DFT results

## Hf₃SnO₈ (space group P2), Sb atom occupying a Sn lattice site, optimal growth conditions for forming the defect
r2SCAN with HSE06 band edges results
formation energy with the Fermi level at midgap: -0.45 eV

## Nb₂Fe₃Ru (space group P6₃/mmc)
r2SCAN with spin–orbit coupling results
orbital contribution to the Nb magnetic moment with spins oriented along the c axis: 0.003 μ_B
orbital contribution to the Fe magnetic moment with spins oriented along the c axis: 0.053 μ_B
orbital magnetic moment of niobium with spins along the a axis: 0.001 μ_B

## Eu7Cl2F12 (space group P-6)
r2SCAN+U results
Weiss constant θ: 4.3 K

## Mg₃Ir₂PdIn₃ (space group P-62m)
r2SCAN meta-GGA results
electric field gradient (EFG) V_zz at iridium nuclei: 3.36 ×10²¹ V/m²
asymmetry parameter η of the Ir EFG tensor: 0.00